When gaseous Ni(triaz)2 (triaz: 1,3-diisopropyltriazenido) is calculated with PBE0-D3(BJ) (remark: a ground state's spin is unsure), the d_min(Ni-N), central atom to ligand is 1.892 Å, the longest Ni-N bond length, centre to ligand is 1.924 Å, the intrinsic atomic orbital (IAO) charge of the central Ni atom is 0.83 e and the QTAIM charge on the central Ni is 0.98 e.